DFT results

Calculations on adsorbed Mo[N(CH3)2]3 on the silicon-terminated (110) surface of Mo3Si with rev-vdW-DF2 yield a total net Bader charge summed over the adsorbate atoms of -0.09 e, a change in work function due to adsorption of one adsorbate per 2.03 nm² of -0.82 eV and a highest adsorbate normal-mode frequency (harmonic approximation) of 3020 cm-1.
With rev-vdW-DF2, we obtain for CH3CH(CH3)NC(CH3)N on the mixed aluminum/cobalt-terminated CoAl (110) surface a total net Bader charge summed over the adsorbate atoms of -1.32 e, a change in work function due to adsorption of one adsorbate per 0.91 nm² of -1.17 eV and a highest adsorbate normal-mode frequency (harmonic approximation) of 3041 cm-1.
Calculations on CHOH adsorbed on Ir(111) with rev-vdW-DF2 yield a total net Bader charge summed over the adsorbate atoms of 0.13 e, a change in work function due to adsorption of one adsorbate per 1.03 nm² of -0.38 eV and a highest adsorbate normal-mode frequency (harmonic approximation) of 3258 cm-1.
Calculations on Ti(cyclo[CCHCHCHCH])(N(CH3)2)3 adsorbed on N/Ti-terminated TiN(100) with rev-vdW-DF2 yield a total net Bader charge summed over the adsorbate atoms of -0.88 e, a change in work function due to adsorption of one adsorbate per 1.34 nm² of 0.10 eV and a highest adsorbate normal-mode frequency (harmonic approximation) of 3116 cm-1.